{"formula": "a-InGaZnO (In:Ga:Zn = 1:1:4)", "case": "nearest metal to an H on metal at an O vacancy holding two H (charge 0)", "xc": "r2SCAN", "remark": "such values missed their lab check; a learned potential made the glass; some sites include a lasting rearrangement of the glass", "mean abs(C_Q) of ⁶⁷Zn for 7 sites with Zn as that atom [MHz]": 14.4, "minimum absolute nuclear quadrupole coupling constant C_Q of zinc-67 among 7 sites where that atom is zinc [MHz]": 9.5, "7-site maximum of the magnitude of C_Q = eQV_zz/h for Zn-67 where the atom in question is Zn [MHz]": 20.2, "1σ scatter of absolute ⁶⁷Zn C_Q values over 7 sites occupied by Zn [MHz]": 3.8, "site-averaged magnitude of the ⁷¹Ga NMR quadrupolar coupling C_Q (4 such Ga sites) [MHz]": 11.5, "min abs(C_Q) of ⁷¹Ga for 4 sites with Ga as that atom [MHz]": 6.1}
{"formula": "amorphous In-Zn oxide (In:Zn = 5:1)", "case": "metal atom (of those within 4 Å) whose 1s level changes most at an O vacancy (charge +2)", "xc": "r2SCAN", "remark": "such values missed their lab check; a learned potential made the glass; some sites include a lasting rearrangement of the glass", "mean abs(C_Q) of ⁶⁷Zn for 6 sites with Zn as that atom [MHz]": 37.0, "minimum absolute nuclear quadrupole coupling constant C_Q of zinc-67 among 6 sites where that atom is zinc [MHz]": 24.1, "6-site maximum of the magnitude of C_Q = eQV_zz/h for Zn-67 where the atom in question is Zn [MHz]": 55.0, "1σ scatter of absolute ⁶⁷Zn C_Q values over 6 sites occupied by Zn [MHz]": 10.2}
{"formula": "a-InGaZnO (In:Ga:Zn = 1:2:1)", "case": "metal with a share of the trapped electrons at interstitial H (charge -1; with two electrons trapped on metals)", "xc": "r2SCAN", "remark": "such values missed their lab check; a learned potential made the glass; some sites may ionize in a larger cell; some sites include a lasting rearrangement of the glass; most sites are probably less stable than at charge +1", "mean abs(C_Q) of ⁶⁷Zn for 10 sites with Zn as that atom [MHz]": 23.2, "minimum absolute nuclear quadrupole coupling constant C_Q of zinc-67 among 10 sites where that atom is zinc [MHz]": 13.5, "10-site maximum of the magnitude of C_Q = eQV_zz/h for Zn-67 where the atom in question is Zn [MHz]": 35.2, "1σ scatter of absolute ⁶⁷Zn C_Q values over 10 sites occupied by Zn [MHz]": 7.4}
{"formula": "a-InGaZnO (In:Ga:Zn = 5:1:6)", "case": "metal with a share of the trapped electrons at an O vacancy (charge 0)", "xc": "r2SCAN", "remark": "such values missed their lab check; a learned potential made the glass; some sites may ionize in a larger cell; some sites include a lasting rearrangement of the glass", "mean abs(C_Q) of ⁶⁷Zn for 9 sites with Zn as that atom [MHz]": 15.1, "minimum absolute nuclear quadrupole coupling constant C_Q of zinc-67 among 9 sites where that atom is zinc [MHz]": 6.2, "9-site maximum of the magnitude of C_Q = eQV_zz/h for Zn-67 where the atom in question is Zn [MHz]": 19.8, "1σ scatter of absolute ⁶⁷Zn C_Q values over 9 sites occupied by Zn [MHz]": 5.1, "site-averaged magnitude of the ⁷¹Ga NMR quadrupolar coupling C_Q (7 such Ga sites) [MHz]": 14.1, "min abs(C_Q) of ⁷¹Ga for 7 sites with Ga as that atom [MHz]": 10.2}
{"formula": "amorphous In-Ga-Zn oxide (In:Ga:Zn = 2:1:3)", "case": "metal with a share of the trapped electrons at interstitial H (charge -1; with two electrons trapped on metals)", "xc": "LAK on r²SCAN geometries", "remark": "such values missed their lab check; a learned potential made the glass; most sites may ionize in a larger cell; some sites include a lasting rearrangement of the glass; most sites are probably less stable than at charge +1", "mean abs(C_Q) of ⁶⁷Zn for 12 sites with Zn as that atom [MHz]": 21.2, "minimum absolute nuclear quadrupole coupling constant C_Q of zinc-67 among 12 sites where that atom is zinc [MHz]": 9.1, "12-site maximum of the magnitude of C_Q = eQV_zz/h for Zn-67 where the atom in question is Zn [MHz]": 32.7, "1σ scatter of absolute ⁶⁷Zn C_Q values over 12 sites occupied by Zn [MHz]": 8.7}